Computed values

We ran PBEsol+SOC on orthorhombic divanadium phosphide in Pnma and found that its density of states within about 0.4 eV of the Fermi level is 0.823 states/eV per atom.
When tetragonal Mn3Rh in P-4m2 is calculated with PBEsol, the lattice constant a is 3.599 Å, the lattice constant c is 3.645 Å, the density is 9.418 g/cm³, the mean distance to the nearest neighbour is 2.531 Å, the shortest distance from Mn to its first shell of neighbours is 2.531 Å and the longest distance from Mn to its first shell of neighbours is 2.592 Å.
We ran PBEsol on orthorhombic TiPtO4 in Imm2 and found that its density of states within about 0.4 eV of the Fermi level is 0.164 states/eV per atom and its energy relative to the P2/m order is 10.41 meV/atom.
We ran PBEsol on cubic WAl12 in Im-3 and found that its volume is 16.5 Å³ per atom.
When monoclinic Mg2Cd8S6TeSe3 in Pm (at 4 GPa) is calculated with r2SCAN, the longest distance from Se to its first shell of neighbours is 2.621 Å and the change in volume is -6.136 %.
We ran HSE06 on monoclinic Ag3MnF7 in Cm and found that its computed band gap is 2.36 eV.
When monoclinic In3TiSn2O6 in C2/c is calculated with vdW-DF2 (remark: doubtful), the spin polarisation near the Fermi level is -0.01 % and the largest spin moment on one atom is 0.435 μB.
We ran optB88-vdW on CdV2S6 in C2/m (on the lattice of MnV2S6) (remark: doubtful) and found that its density of states within about 0.2 eV of the Fermi level is 0.436 states/eV per atom.
We ran SCAN+rVV10 on Sn3PbO8 in Pm (+2% biaxial strain in the (001) plane, other dimensions held) and found that its median energy of the optical transitions is 6.461 eV.
When tetragonal Ba2VO4 in I4/mmm is calculated with PET-OMat-S (machine-learned potential), the elastic constant C44 is 33.59 GPa, the Poisson's ratio (Hill average) is 0.280, the longitudinal speed of sound in a polycrystal is 5.072 km/s, the transverse speed of sound in a polycrystal is 2.802 km/s and the elastic Debye temperature is 370.3 K.
We ran BLYP on hexagonal CrFe3 in P-6m2 and found that its volume is 11.0 Å³ per atom.
When tetragonal ordered MnSe0.2Te0.8 in I-4m2 (spins ferromagnetic) is calculated with PBEsol, the volume is 29.0 Å³ per atom.